DFT results

Task: estimate the PET-MAD-S 1.6 (machine-learned potential) result for La4H11F (#8).
Answer: transverse speed of sound in a polycrystal 2.922 km/s and elastic Debye temperature 415.5 K

Q: What does hybrid DFT (HSE06) give for the Ag_Cu defect in CuHg2GaTe4 (#121) (1 in every 4 substituted) (remark: doubtful: it includes the strain energy of another functional's geometry)?
A: The substitution energy is 0.06 eV.

Task: estimate the hybrid DFT (HSE06) result for Cd5ZnS4Te2 (#25).
Answer: density 5.090 g/cm³, mean distance to the nearest neighbour 2.551 Å, lattice constant a 4.252 Å, lattice constant b 12.87 Å, lattice constant c 6.026 Å and mean distance from Te to its 4 nearest neighbours 2.754 Å

Task: estimate the r²SCAN+rVV10 result for InGaP2 (Cm).
Answer: formation energy -0.41 eV per atom

Q: What does BLYP give for a neutral Al vacancy (site 2 of 4) in Sc3HfAl8 (Cm) (36-atom cell)?
A: The density of states within about 0.4 eV of the Fermi level is 0.607 states/eV per atom.

Q: What does N12 give for the Y_La defect (12-fold site) in MgLaSn2 (#121) (1 in every 8 substituted)?
A: The density of states within about 0.4 eV of the Fermi level is 0.389 states/eV per atom.

Task: estimate the DFT (r2SCAN) result for YScInAl (#216).
Answer: volume 22.9 Å³ per atom

Q: What does PET-OMAD-S (machine-learned potential) give for WPd5Pt3 (#44)?
A: The volume is 14.7 Å³ per atom.